Computed values

PBEsol predicts that GaIn2N5Sc2 (R-3m) has a volume per atom of 11.3 Å3/atom. LDA gives CaMo2O8Pb (I-4) a volume per atom of 13.2 Å3/atom. r2SCAN+SOC predicts that TiNbSb (I4mm) has a N(E) within ~0.2 eV of E_F of 0.558 states/eV per atom and a mean Fermi speed of 3.889 10⁵ m/s. PET-OMAD-S (machine-learned potential) gives Al4AsIn2P5 (P3m1) a volume per atom of 22.4 Å3/atom. SevenNet-l3i5 (machine-learned potential) gives CdHg4SeTe4 (R3m) (remark: without LO-TO splitting) a highest optical phonon frequency at Γ of 164 cm^-1. PBEsol gives antiperovskite Cu3NZn a bulk modulus of 148 GPa. r²SCAN predicts that InGaAl2P4 (Amm2) (+0.5% biaxial strain in the (001) plane) has a unit-cell parameter a of 3.960 Å, a b lattice parameter of 7.936 Å, a cell parameter along the c axis of 11.07 Å, a crystal density of 3.458 g/cc, a mean NN distance of 2.388 Å and a shortest bond length from Al to its first coordination sphere of 2.347 Å. MACE-MPA-0 (machine-learned potential) gives AgNb4Pd (Cmmm) a bulk modulus of 160 GPa. PET-OMAD-S+D3(BJ) (machine-learned potential) predicts that C5PbSi4 (I-4) has a volume per atom of 11.3 Å3/atom. rVV10 gives As4Se3 (R-3m) (at 1.5 GPa) a lowest optical-branch frequency at the BZ center (negative for an imaginary mode) of 33.91 cm^-1. RS-DDH predicts that CsPbI3 (caesium lead triiodide) (Cmcm) has a computed band gap E_g of 3.71 eV. AM05 gives AlMo (Cm) a computed band gap E_g of 0.00 eV. SCAN gives Al3Hf2Pd (R-3m) a N(E) within ~0.2 eV of E_F of 0.769 states/eV per atom. PBEsol predicts that VZn3Cu2 (P4/mmm) has a bulk modulus of 146 GPa. HSE06 predicts that Sr2AlNbO6 (P4/mmm) has a heat of formation of -3.05 eV atom⁻¹. r2SCAN+SOC gives Al3CuY2 (Cm) a volume per atom of 20.3 Å3/atom.